First-principles data

CuSrO2 (Cmcm, no. 63)
functional: DFT-HSE06
density of states within about 0.2 eV of the Fermi level: 0.129 states/eV per atom

Ti4O (Pm-3m)
functional: r²SCAN+SOC
density of states within about 0.2 eV of the Fermi level: 0.718 states/eV per atom

VZn2O4 (C2/m, no. 12)
functional: DFT-PBEsol
density of states within about 0.2 eV of the Fermi level: 0.454 states/eV per atom
spin polarisation near the Fermi level: 100 %
shear modulus (Hill average): 36.47 GPa
Young's modulus (Hill average): 97.17 GPa
largest spin moment on one atom: 0.869 μB
Poisson's ratio (Hill average): 0.332

TiW3CN3 (P4mm, no. 99), keeping the Hf3TiCN3 lattice
functional: DFT-HSE06
density of states within about 0.2 eV of the Fermi level: 0.395 states/eV per atom